Computed values

Compound; Space group; Theory; Volume per atom [Å3/atom]
TiTaMnCo; P4mm; r²SCAN; 13.7
NaCuOsO5; C2/c; r²SCAN; 12.5
Na2(NH3)H2; Cm; r²SCAN+rVV10; 11.8
RbCu3F6; C2; r²SCAN; 14.3
InIrO4; P2/c; r²SCAN; 11.8
Zr6SnBi; Pm-3; r²SCAN; 22.7
C13H13FN2O3; P-1; r²SCAN+rVV10; 9.5
Ca2GeAs2; P21/c; r²SCAN; 24.4